Calculated properties

Within ωB97X-D3(BJ), the gas-phase product complex Nb(N(CH3)2)4(SiH3)·SiH3N(CH3)2 from the silylation Nb(N(CH3)2)5 + Si2H6 (singlet spin state) is found to have a Si-N internuclear distance for the bond formed in going from reactants to products of 1.72 Å and a Si-N MBO (bond formed on reaction) of 1.07.
Within hybrid DFT (HSE06), Au on Si's site next to interstitial Fe in diamond cubic Si [Fd-3m] (charge 0, spin 3/2, about Cs symmetry, nucleus: Fe with 9 Si at 2.40 to 2.91 Å and 1 Au at 2.56 Å, part of the defect and with the most spin) (remark: transition-metal guests' couplings missed their lab check; the orbital term is left out, and may be large) is found to have an isotropic ⁵⁷Fe hyperfine coupling constant A_iso of -8.61 MHz and an anisotropic ⁵⁷Fe hyperfine coupling constant b (A∥ = a + 2b) of 2.78 MHz.
Within RPBE//rev-vdW-DF2, an adlayer of dmap on Al-terminated NiAl(100) (1.49 nm² cell, dmap: 1-dimethylamino-2-propoxide) (remark: not checked against measurements) is found to have an average formation energy per adsorbate at a coverage of 4.7 nm⁻², relative to gas-phase CH4, H2O, NH3 and H2 of 5.78 eV.
Within rev-vdW-DF2, an ordered monolayer of the aminosilane C10H12F5NSi (O-H* + R-SiMe2(NMe2) → O-SiMe2R* + HNMe2, R = pentafluorophenyl) on α-Al2O3(0001) hydroxylated to 15.3 bridge-bonded OH per nm² (2.04 molecules/nm², 2 per cell) (remark: this kind of calculation missed its lab check; such changes were mostly too negative) is found to have a work function shift ΔΦ on coating (vacuum-level step, excluding band bending) of 0.97 eV.
(100) cleavage of SiC [F-43m, no. 216] (interlayer spacing 1.09 Å at the cut, Si termination on one face and C on the other) was studied in DFT (r2SCAN) (remark: on a k-mesh that may miss the band edges), where its theoretical energy gap E_g with the separation across the cleavage plane rigidly increased by 1.05 Å equals 0.00 eV, its theoretical energy gap E_g with the separation across the cleavage plane rigidly increased by 1.4 Å equals 0.00 eV, its theoretical energy gap E_g with the separation across the cleavage plane rigidly increased by 1.9 Å equals 0.00 eV, its theoretical energy gap E_g with the separation across the cleavage plane rigidly increased by 2.6 Å equals 0.00 eV and its theoretical energy gap E_g with the separation across the cleavage plane rigidly increased by 3.6 Å equals 0.00 eV.
The complex formed by hafnium replacing aluminum and zirconium replacing aluminum in wurtzite AlN (charge 0, spin 1, about Cs symmetry, nucleus: Al with 4 N at 1.86 to 1.90 Å, 3.2 Å from the atom with the most spin, mean of 2 alike) was studied in DD-PBE0 on HSE06 geometries (remark: the ground state is unsure; the sign means little, as η is near 1), where its ²⁷Al quadrupolar coupling constant equals 2.38 MHz.
SiH3 adsorbed on the silicon-terminated (112) face of tetragonal MoSi2 already covered with 6.5 bromine atoms per square nanometer (1.24 nm² surface supercell) was studied in rev-vdW-DF2 (remark: the surface itself rearranges; the layer rearranges into a higher form than its reference, and a lower one may exist; the layer has a lower arrangement that the search missed), where its shortest bond from adsorbate Si to surface Si equals 2.36 Å and its maximum Si-H bond length within the adsorbate equals 1.50 Å.
polar orthorhombic (Pca21) HfO2 with Gd on 12.5% of the cation sites and F on 6.25% of the anion sites (stress-free, one quasi-random Hf28Gd4O60F4 cell, single domain, axis 1 the long one and 3 along the polarization as counted from fluorite) was studied in DFT (LDA) (remark: not checked against measurements), where its piezo coefficient d33 equals -2.7 pm/V, its piezo coefficient d31 equals -0.4 pm/V, its piezo coefficient d32 equals -1.6 pm/V, its piezo coefficient d15 equals -0.7 pm/V, its piezo coefficient d24 equals 8.5 pm/V and its clamped-film piezoelectric coefficient d33,f along c equals -3.44 pm/V.
An In atom (bonded to 6 O; 3.91 Å from the defect) at an O vacancy holding one H (charge +1; as H on metal; the missing O was bonded to 4 In; nearest metals In at 2.1 Å, In at 2.2 Å, In at 2.6 Å, In at 2.6 Å and In at 3.7 Å) in a-In–Ga–Zn–O with cation ratio In:Ga:Zn = 3:1:1 was studied in LAK on r2SCAN geometries (remark: such values missed their lab check, which had only other elements; a learned potential made the glass; the sign means little, as η is near 1), where its ¹¹⁵In quadrupolar coupling constant C_Q equals 224 MHz.
Within DFT (r2SCAN), an O vacancy near the interface of a SiO2 layer on the polar faces of Al0.25Ga0.75N (1.1 Å into the amorphous SiO2 from interface 2, the N face, (000-1), of Al0.25Ga0.75N against SiO2, total charge 0, reaction: Si-Si + a free H atom → Si• + H-Si, or a bridge of H) (remark: one path at one site in one model; not checked against measurements) is found to have a reactant-state energy relative to the neutral site and a H atom in vacuum of -0.03 eV, a transition-state energy relative to the neutral site plus a free H atom of 0.36 eV and a FS energy w.r.t. neutral site + H atom at infinite separation of -1.27 eV.
Within harmonic transition-state theory on RPBE//rev-vdW-DF2, the reaction SiH2Cl2* → SiHCl2* + H* on Si-terminated CoSi2(111) precovered with 0.7 iPr-dad per nm² (1.49 nm² cell, iPr-dad: 1,4-diisopropyl-1,4-diazabutadiene) (remark: the saddle is mainly another motion than the bond's breaking) is found to have a log10 of the reverse rate coefficient in s⁻¹ per surface site at 300 °C, for unit coverages of the reacting species of 1.3 and a log₁₀ of the reaction probability per gas-surface collision at 300 °C, without blocking by the layer of -9.6.
Within DFT (r2SCAN), wurtzite GaN containing 33.3 at.% lutetium relative to total cations ((0001) layer under equibiaxial strain of 0%, one Ga32Lu16N48 special quasi-random cell, domain-wall-free polarity inversion through the h-BN-like layered structure) (remark: the same calculation in r2SCAN+rVV10 missed its lab check; real films switch at far lower fields) is found to have an E_c,int from the path's maximum slope, forward direction of 28.2 MV/cm and an intrinsic E_c from the steepest slope of the path (backward) of 28.4 MV/cm.